First-principles data

Crystal; Space group; Case; Theory; Remark; Result; experiment
HfZr3Au4Al4; Imm2, No. 44; -; hybrid DFT (HSE06); -; enthalpy of formation -0.7 eV per atom; -
LiO; P4_2/mnm, No. 136; -1.6% uniaxial strain along [100]; hybrid DFT (HSE06); -; "cell length c 3.404 angstrom; density ρ 1.972 g cm⁻³; ⟨dNN⟩ 1.694 angstrom; shortest center-to-vertex distance in the Li coordination polyhedron 1.907 angstrom; maximum first-shell Li–neighbour separation r_max 1.920 angstrom; average transverse strain 0.679 %"; unstrained LiO (P63/mmc): density = 2.31 g/cm³
AlBAs2; P-4m2, No. 115; -1% biaxial strain in the (001) plane; PET-OMAD-S+D3(BJ) (machine-learned potential); -; volume per atom 17 Å³/atom; -
Co4CuAgAl2; Cmmm, No. 65; +3% biaxial strain in the (001) plane; DFT (r2SCAN); -; "average DOS within approximately ±0.2 eV of the Fermi level 0.417 states/eV per atom; spin polarisation near the Fermi level -16.92 %; highest spin moment of any atom 1.674 μ_B; strain energy per atom 18.54 meV per atom; mean biaxial stress (tension positive) 7.631 GPa"; -
Zr8CuRuRh2; I4/mmm, No. 139; -; hybrid DFT (HSE06); -; average DOS within approximately ±0.4 eV of the Fermi level 0.554 states/eV per atom; -
Mg2AuSn; P4/mmm, No. 123; -; DFT (r2SCAN); -; volume per atom 21 Å³/atom; -
K4Na3LiS2Se2; Fmm2, No. 42; -; PET-OMAD-S (machine-learned potential); -; volume per atom 26 Å³/atom; -
PbZn3S2Te2; R3m, No. 160; on the lattice of CdZn3S2Te2; DFT (r2SCAN); without LO-TO splitting; highest optical phonon frequency at Γ 333 1/cm; -
Ga2Al3P2Sb3; R3m; -; r2SCAN+SOC; -; electron effective mass m* 0.22 m_0; -
Mg2S3O; P21; -; DFT-PBEsol; -; enthalpy of formation -1.2 eV per atom; -
AgRhS2; R3m, No. 160; -; DFT (r2SCAN); doubtful; directional harmonic mean hole mass ⟨1/mh*⟩⁻¹ 1.845 m_0; -
Al4N3P; P3m1, No. 156; -; rev-vdW-DF2; -; volume per atom 13 Å³/atom; -